Calculated properties

According to RPBE on rescaled r2SCAN geometries, cleavage through a sheet of Cd on Ru sites in the (0001) plane of Ru (space group P63/mmc) (3.95 Cd per nm² or 1 per 4 primitive cells of the plane, neutral cell, cut between atomic planes 2.13 Å apart) (remark: the same calculation in r2SCAN missed its lab check; may be of another magnetic state) has a change in relaxed cleavage energy per cadmium atom (energy of segregation from the crystal to the cleaved surface, negative means embrittlement) of -2.30 eV and a relaxed (W_sep − W_sep,pure)/W_sep,pure of -29.3 %.